Re4Fe2PtCo3 intermetallic (No. 99) by r2SCAN => density of states within about 0.2 eV of the Fermi level 0.689 states/eV per atom, spin polarisation near the Fermi level -13.23 %, largest spin moment on one atom 2.452 μB
PuCl3 (plutonium chloride) (No. 194) by PBEsol+SOC => largest spin moment on one atom 4.697 μB, largest orbital moment on one atom, in size 2.789 μB
TiMnPt2 intermetallic (No. 123) by PET-OMat-S (machine-learned potential) => shear modulus (Hill average) 112.9 GPa, Young's modulus (Hill average) 281.5 GPa, elastic constant C11 256.6 GPa, elastic constant C12 119.3 GPa, elastic constant C13 141.2 GPa, elastic constant C33 397.1 GPa
Cu5Ge (copper germanide) (No. 155) by WC (remark: doubtful: it includes the strain energy of another functional's geometry) => formation energy 0.0 eV per atom
SnCs2BrI3 (No. 107) by PBEsol => theoretical smallest direct gap 0.818 eV
CrPt intermetallic (No. 123), uniaxial strain ∥ [001]: -3%, transverse dimensions constant by mBEEF => magnetic moment 0.0 μB per atom
MnPt10 intermetallic (No. 12) by WC => density of states within about 0.4 eV of the Fermi level 1.208 states/eV per atom, spin polarisation near the Fermi level 13.48 %, largest spin moment on one atom 3.618 μB
MnGa2Al6 intermetallic (No. 189), ordered P-62m structure with 67% unlike-atom pairs by SOGGA (remark: not the ground state; doubtful) => formation energy 0.0 eV per atom